[r²SCAN+rVV10] silver(I) tellurite [C2/m, No. 12]: electron effective mass m* (in-plane) = 1.3 mₑ, density of states effective mass for electrons = 1.7 mₑ, effective conduction band density of states (300 K) = 5.3e+19 cm^-3, CB1–CB2 separation = 1.68 eV, hole effective mass m_h* = 2.2 mₑ, in-plane effective mass of holes = 1.6 mₑ